| compound | symmetry | case | functional | remark | result |
|---|---|---|---|---|---|
| Bi2Te3O10 | C2/c | -2.25% biaxial strain in the (001) plane | DFT (r2SCAN) | - | cell parameter a 15.90 Å; cell length b 7.651 Å; c lattice constant 8.289 Å; ρ 6.760 g/cm^3; average nearest-neighbor distance 1.908 Å; minimum first-shell distance around Bi 2.207 Å |
| Rh3Ir | P63/mmc | on the lattice of Rh3Co | DFT-PBEsol | doubtful | mean density of states in a window of roughly ±0.2 eV centred on E_F 1.332 states/eV per atom |